compound; case; method; remark; result
α-cristobalite SiO2(101) at a hydroxyl coverage of 4.9 nm⁻² (one OH per silanol Si); "reaction O-BEt2* + NH3 → O-BEt(NH2)* + C2H6 (co-reactant's ligand exchange; following O-H* + BEt3 → O-BEt2* + C2H6; the grafted B is bonded to one O of the surface), periodic cell with a 1.63 nm² cross section"; r²SCAN+rVV10; -; lower bound on the magnitude of the unstable-mode frequency at the transition state 844 cm⁻¹
(0001) face of beta-Si3N4 carrying 6.0 OH and 6.0 NH groups per square nanometer; "etch step (*N)2Si(OH)2 + H2O(g) + H2O(g) → (*N)Si(OH)3 + *NH + H2O(g) (H2O breaking the Si-N back bond, with a second H2O as the proton's relay; once the site has reacted with 1 H2O; the site also has a dative bond to *NH2), periodic slab with a lateral area of 1.50 nm²"; r²SCAN+rVV10; "the saddle covers only part of the step; the surface is metastable, as it has a lower form"; lower bound on the wavenumber of the unstable (imaginary) mode at the TS 902 cm⁻¹